- trigonal ordered Sn₀.₅Ge₀.₂₅Si₀.₂₅ (space group P3m1), +1.5% biaxial (11-20) strain at constant perpendicular cell length: DFT-LDA density of states within about 0.2 eV of the Fermi energy 0.254 states/eV per atom, mean magnitude of the group velocity on the Fermi surface 4.425 10⁵ m/s
- hexagonal SrPdMg (space group P-6m2), fixed SrPdIn cell: vdW-DF3-opt1 density of states within about 0.2 eV of the Fermi energy 0.437 states/eV per atom, mean magnitude of the group velocity on the Fermi surface 6.355 10⁵ m/s
- trigonal NbTaSnSe₆ (space group P3m1): r2SCAN+rVV10 density of states within about 0.2 eV of the Fermi energy 0.462 states/eV per atom
- trigonal Fe₅Ge (space group P-3m1): r2SCAN+SOC density of states within about 0.2 eV of the Fermi energy 0.559 states/eV per atom, largest local magnetic moment (spin contribution) 2.757 μB, maximum absolute local orbital moment 0.074 μB
- tetragonal Mo₂PtNi (space group I4/mmm): r2SCAN meta-GGA density of states within about 0.2 eV of the Fermi energy 0.950 states/eV per atom, mean magnitude of the group velocity on the Fermi surface 3.711 10⁵ m/s, Drude plasma energy ħω_p averaged over directions 5.619 eV, Drude plasma frequency for light polarized in the basal plane 5.848 eV, c-axis Drude plasma frequency 5.130 eV, direction-averaged ρλ 8.452 10⁻¹⁶ Ω m²
- orthorhombic CdSn₃O₄ (space group Amm2), +2% (001) biaxial strain: r2SCAN+D3(BJ) density of states within about 0.2 eV of the Fermi energy 0.023 states/eV per atom, strain energy 6.531 meV/atom, half-trace of the in-plane stress tensor (compression negative) 2.948 GPa
- tetragonal CaZrPt₂Sn (space group I-4m2): HSE06 hybrid DFT density of states within about 0.2 eV of the Fermi energy 0.496 states/eV per atom
- tetragonal TiCo₂Al₂ (space group I4/mmm), pressure: 2 GPa: r2SCAN meta-GGA density of states within about 0.2 eV of the Fermi energy 0.695 states/eV per atom, spin polarisation near the Fermi level -47.06 %, largest local magnetic moment (spin contribution) 1.693 μB
- La2Au4Zn2GaSn (space group C222): MS1 density of states within about 0.2 eV of the Fermi energy 0.513 states/eV per atom
- monoclinic Ag₆Ga (space group C2/m): DFT (PBEsol) density of states within about 0.2 eV of the Fermi energy 0.281 states/eV per atom, G_VRH 29.13 GPa, E_Hill 80.57 GPa, Hill-averaged Poisson ratio 0.383, longitudinal wave velocity of the polycrystalline aggregate 3.862 km/s, shear sound speed (polycrystalline) 1.682 km/s
- Zr2Si2TeSe (space group P4mm), -1% biaxial strain in the (110) plane: mBEEF (remark: doubtful: it relaxed to a cell whose proportions differ from the given one's by over 8%) density of states within about 0.2 eV of the Fermi energy 0.241 states/eV per atom, strain energy 1.465 meV/atom, half-trace of the in-plane stress tensor (compression negative) -0.978 GPa
- tetragonal RuPb₂ (space group I4/mcm), pressure: 1.5 GPa: DFT (PBEsol) density of states within about 0.2 eV of the Fermi energy 0.865 states/eV per atom
- tetragonal ScInBiO₂ (space group I4mm): HSE06 hybrid DFT density of states within about 0.2 eV of the Fermi energy 0.163 states/eV per atom
- orthorhombic Y₃Zn₂ (space group Cmmm): DFT (PBEsol) density of states within about 0.2 eV of the Fermi energy 1.368 states/eV per atom, G_VRH 19.62 GPa, E_Hill 52.16 GPa, Drude plasma energy ħω_p averaged over directions 3.061 eV, direction-averaged ρλ 14.58 10⁻¹⁶ Ω m², Hill-averaged Poisson ratio 0.330
- trigonal Ti₃TaGe₂ (space group P-3m1): r2SCAN meta-GGA density of states within about 0.2 eV of the Fermi energy 0.563 states/eV per atom, Drude plasma energy ħω_p averaged over directions 3.184 eV, Drude plasma frequency for light polarized in the basal plane 2.440 eV, c-axis Drude plasma frequency 4.303 eV, direction-averaged ρλ 17.46 10⁻¹⁶ Ω m², basal-plane ρλ 28.72 10⁻¹⁶ Ω m²
- Ag3SbTe4 (space group I-42m): DFT (PBEsol) density of states within about 0.2 eV of the Fermi energy 0.297 states/eV per atom, G_VRH 11.45 GPa, E_Hill 31.78 GPa, elastic constant C11 57.12 GPa, elastic constant C12 42.87 GPa, elastic constant C13 42.67 GPa